{"formula": "orthorhombic Al1 As1 In1 P1", "sg": "Pmm2, #25", "case": "neutral aluminum vacancy defect (Vac_Al), 32-atom cell, chemical potentials of the pure elements", "xc": "PW91", "remark": "doubtful: it includes the strain energy of another functional's geometry", "formation enthalpy [eV]": 4.41}
{"formula": "monoclinic Ir1 Si2 Ti1", "sg": "P2₁/m, #11", "case": "(010) surface, 6.0 Å slab", "xc": "DFT-PBEsol", "surface energy per unit area [J/m²]": 1.65}
{"formula": "rhombohedral Al1 In3 N2 P2", "sg": "R3m, #160", "xc": "DFT (LDA)", "density [g/cm^3]": 5.268, "mean nearest-neighbour distance [Å]": 2.134, "a [Å]": 7.368, "lattice constant c [Å]": 18.56, "mean nearest-neighbor distance d_NN(Al) [Å]": 1.932, "mean nearest-neighbor distance d_NN(In) [Å]": 2.195}
{"formula": "body-centered cubic niobium metal", "case": "(110) surface, 18.5 Å slab", "xc": "MEAM (force field)", "surface energy per unit area [J/m²]": 2.27, "measured": "Nb (Im-3m): mean surface energy 2.1 J/m² (high temperature, near melting point)"}
{"formula": "4H-gallium(II) selenide", "case": "sheet, thickness of 2 layers", "xc": "PBE+D4", "EA [eV]": 4.10, "measured": "GaSe (phase not stated): electron affinity 3.35 eV"}
{"formula": "W3S5Se", "sg": "Cm", "case": "sheet, 2 layers", "xc": "PBE+D3(BJ)", "direction-averaged hole mass m_h (harmonic mean) [m0]": 0.983}
{"formula": "tetragonal Co2 Ni1 Si6", "sg": "I4/mmm, #139", "xc": "DFT-PBE", "average DOS within approximately ±0.2 eV of the Fermi level [states/eV per atom]": 0.242}
{"formula": "trigonal copper indium oxide", "sg": "P3m1, #156", "case": "(112̄0) surface, 7.0 Å slab", "xc": "DFT-r2SCAN", "surface energy per unit area [J/m²]": 0.70}
{"formula": "rhombohedral Pb1 S1 Se1 Sn1", "sg": "R3m, #160", "xc": "PET-MAD-S 1.6 (machine-learned potential)", "remark": "without LO-TO splitting", "maximum zone-center phonon frequency (no LO-TO splitting) [cm⁻¹]": 177}
{"formula": "L12 AuCu₃", "sg": "Pm3̄m, #221", "case": "(111) surface, 8.7 Å slab", "xc": "MACE-MPA-0 (machine-learned potential)", "surface energy per unit area [J/m²]": 0.99}
{"formula": "trigonal Se2 Ta1 Te2 W1", "sg": "P3m1, #156", "case": "antimony-on-tellurium substitution (Sb_Te) (next to 3 Ta), substitution level 1/8", "xc": "r2SCAN+D3(BJ)", "remark": "doubtful: the average over energy may be far from the value at the Fermi level itself, and can even change the other way", "average DOS within approximately ±0.4 eV of the Fermi level [states/eV per atom]": 0.359}
{"formula": "C", "sg": "Ia-3", "case": "Ga substituting for C, 1 in 32", "xc": "DFT-PBEsol", "remark": "doubtful: the moment doesn't fit the electron count, so bands are partly filled on this k-mesh", "calculated largest gap near E_F [eV]": 1.381, "calculated energy separation between the highest filled and lowest empty states [eV]": 0.000, "measured": "undoped C (diamond, Fd-3m): band gap 5.47 eV (300 K)"}
{"formula": "bixbyite indium sesquioxide", "sg": "Ia3̄, #206", "xc": "DFT-PBEsol", "calculated largest gap near E_F [eV]": 0.832, "calculated energy separation between the highest filled and lowest empty states [eV]": 0.832, "measured": "band gap 2.8 eV (indirect)"}
{"formula": "monoclinic Nb3 P4 Ta1", "sg": "C2, #5", "xc": "DFT-r2SCAN", "average nearest-neighbor distance around Nb (CN = 6) [Å]": 2.539, "average nearest-neighbor distance around Ta (CN = 6) [Å]": 2.537}
{"formula": "tetragonal Ag2 Sc1", "sg": "I4/mmm, #139", "case": "(001) surface, 4.5 Å slab", "xc": "PET-OMat-S (machine-learned potential)", "surface energy per unit area [J/m²]": 1.09}
{"formula": "Ga4AlP2As3", "sg": "R3m", "xc": "PET-OMat-S+D3(BJ) (machine-learned potential)", "cell volume per atom [Å3/atom]": 21.8}
{"formula": "monoclinic Br1 Hg1 P1", "sg": "Cm, #8", "case": "sheet, layer number N = 1", "xc": "DFT (LDA)", "remark": "doubtful: it includes the strain energy of another functional's geometry", "ΔH_f [eV/atom]": 0.00}
{"formula": "trigonal Mo3 Se1 Te7 W1", "sg": "P3m1, #156", "case": "arsenic-on-tellurium substitution (As_Te) (site 5 of 7), substitution level 1/28", "xc": "r2SCAN+rVV10", "a [Å]": 3.505, "lattice constant c [Å]": 27.99, "⟨d_NN⟩ (dopant site, 3-fold coordination) [Å]": 2.528, "change in average atomic volume [%]": -0.717}
{"formula": "monoclinic Al3 Ga2 Sb5", "sg": "Cm, #8", "case": "(112̄0) surface, 8.7 Å slab", "xc": "vdW-DF-cx", "ionization potential [eV]": 4.83}
{"formula": "trigonal selenium", "sg": "P3₂21, #154", "case": "neutral lattice vacancy (Vac_Se), 27-atom cell, chemical potentials of the pure elements", "xc": "PBE+D3", "remark": "doubtful: it includes the strain energy of another functional's geometry", "formation enthalpy [eV]": 1.22}
{"formula": "monoclinic Ge2 Si1 Sn1", "sg": "Pm, #6", "case": "neutral germanium vacancy defect (Vac_Ge) (site 1 of 6), 24-atom cell, chemical potentials of the pure elements", "xc": "MACE-MPA-0 (machine-learned potential)", "formation enthalpy [eV]": 0.84}
{"formula": "ReNCl4", "sg": "I4", "case": "O substituting for N, 1 in 4", "xc": "r2SCAN+rVV10", "total spin magnetic moment of the cell [Bohr magnetons]": 1, "largest on-site spin moment [Bohr magnetons]": 0.726}
{"formula": "tetragonal Bi1 H6 In1", "sg": "P4/mmm, #123", "case": "neutral hydrogen vacancy defect (Vac_H) (next to 2 In), 32-atom cell, chemical potentials of the pure elements", "xc": "SevenNet-0 (machine-learned potential)", "formation enthalpy [eV]": -0.24}
{"formula": "monoclinic Fe1 P1 Te3", "sg": "C2/m, #12", "xc": "rVV10", "a [Å]": 6.826, "length of lattice vector b [Å]": 11.88, "lattice constant c [Å]": 6.702, "density [g/cm^3]": 6.102, "mean nearest-neighbour distance [Å]": 2.517, "cell angle beta (conventional cell) [degrees]": 109.8}
{"formula": "SnSi3", "sg": "C2/m", "case": "(110) surface, 7.7 Å film, hydrogen-capped", "xc": "DFT-PBEsol", "calculated electronic band gap [eV]": 1.53}
{"formula": "hexagonal Al1 C2 In1 Ti4", "sg": "P6̄m2, #187", "case": "boron-on-carbon substitution (B_C), substitution level 1/8", "xc": "DFT-PBE", "average DOS within approximately ±0.4 eV of the Fermi level [states/eV per atom]": 0.397}
{"formula": "orthorhombic Hf1 Si6 Ta2", "sg": "C222, #21", "xc": "DFT-r2SCAN", "calculated electronic band gap [eV]": 0.00}
{"formula": "Mo4 S3 Te5", "case": "arsenic-on-tellurium substitution (As_Te) (site 2 of 5) in a sheet, doped with 10% arsenic", "xc": "DFT-PBE", "average DOS within approximately ±0.4 eV of the Fermi level [states/eV per atom]": 0.394}
{"formula": "LaNi2Ge2", "sg": "I4/mmm", "case": "(100) surface, 8.3 Å film", "xc": "DFT-r2SCAN", "work function φ [eV]": 3.94}
{"formula": "trigonal Co2 Rh1", "sg": "P3̄m1, #164", "case": "(101̄0) surface, 11.3 Å slab", "xc": "DFT (LDA)", "average DOS within approximately ±0.2 eV of the Fermi level [states/eV per atom]": 1.489, "spin polarization ratio near the Fermi energy [%]": -36.78, "largest on-site spin moment [Bohr magnetons]": 1.864}
{"formula": "monoclinic Ge1 Pd2 Pt2 Si1", "sg": "Cm, #8", "xc": "DFT-PBEsol", "a [Å]": 7.192, "length of lattice vector b [Å]": 3.953, "lattice constant c [Å]": 13.35}
{"formula": "monoclinic Al6 As5 P1", "sg": "Cm, #8", "case": "(010) surface, 6.0 Å slab", "xc": "DFT-PBE", "ionization potential [eV]": 5.44}